Simulation summary

## CuInGeSe4 [I-4]
HSE06 hybrid DFT results
calculated bandgap energy: 1.7 eV
expt.: CuInGeSe4 (tetragonal): band gap 1.26 eV

## Y2Mn3Sb3O14 [C2/m]
HSE06 hybrid DFT results
calculated bandgap energy: 2.8 eV

## Cu2FeTi3S8 [R-3m]
r2SCAN meta-GGA results
heat of formation: -1.1 eV atom⁻¹

## CaScZn2 [P4/mmm]
r2SCAN meta-GGA results
volume per atom: 21 A^3/atom

## Ti2PtGa [P4/mmm]
r2SCAN meta-GGA results
heat of formation: -0.8 eV atom⁻¹

## C22H4F8O2 [P-1]
r2SCAN+rVV10 shifted to the HSE06 gap results
calculated absorption onset energy minus bandgap: 0.20 eV
energy at which direct absorption first reaches 10 per micrometre: 2.75 eV
direct contribution to the absorption coefficient at 589 nm: 0.00 per μm
maximum theoretical PV efficiency for a 0.5-micrometer-thick absorber (direct absorption only): 7.6 %

## hcp xenon
r2SCAN+rVV10 shifted to the HSE06 gap results
energy at which direct absorption first reaches 1 per micrometre: 7.41 eV
calculated absorption onset energy minus bandgap: 0.01 eV
energy at which direct absorption first reaches 10 per micrometre: 8.11 eV
direct contribution to the absorption coefficient at 589 nm: 0.00 per μm
maximum theoretical PV efficiency for a 0.5-micrometer-thick absorber (direct absorption only): 0.0 %

## Na3Ag3CdCl8 [R-3m]
r2SCAN meta-GGA results
density of states effective mass for electrons: 0.39 m0
effective density of states at the conduction band edge at 300 K: 6.2e+18 cm⁻³
energy separation between the two lowest conduction bands: 1.15 eV
hole effective mass m_h*: 4.2 m0
density-of-states mass m_d* for holes: 9.7 m0
effective density of states in the valence band at 300 K: 7.6e+20 cm⁻³

## Sc3Ni8Sb [R3m]
r2SCAN meta-GGA results
V_zz(Sb): -1.11 ×10²¹ V/m²
asymmetry parameter of the electric field gradient at Sb: 0.00
magnitude of the Sb quadrupole coupling constant: 14.5 MHz
maximum antimony nuclear quadrupole resonance (NQR) frequency: 4.35 MHz

## alpha-trimagnesium dibismuthide
r2SCAN+rVV10 results
heat of formation: -0.3 eV atom⁻¹
expt.: formation enthalpy -36.5 kcal/mol

## MnCoNiGe [F-43m]
r2SCAN meta-GGA results
bulk modulus: 176 GPa

## Au7Al [Fm-3m]
r2SCAN meta-GGA results
Im ε_inter at ħω = 0.5 eV: 76
Im ε_inter at ħω = 0.75 eV: 51
Im ε_inter at ħω = 1 eV: 17
Im ε_inter at ħω = 1.25 eV: 11
Im ε_inter at ħω = 1.5 eV: 8.1
Im ε_inter at ħω = 2 eV: 7.3